Simulation summary

Compound, Symmetry, System, Functional, Remark, Average carrier speed at the Fermi level [×10⁵ m/s]
ZrBeSi, "P6₃/mmc, hexagonal", r2SCAN-optimized geometry, r2SCAN with spin–orbit coupling, -, 5.60
orthorhombic platinum dibismuthide, -, "r²SCAN geometry, a < b < c setting", PBEsol, "without dispersion, so weakly bound layers or chains may lie too far apart", 5.23
Nb₃Au₂, "I4/mmm, tetragonal", r2SCAN-optimized geometry, LAK, -, 4.40
BiRe₂O₆, "C2/c, monoclinic", "r²SCAN geometry, b < c < a setting", r2SCAN with spin–orbit coupling, -, 2.95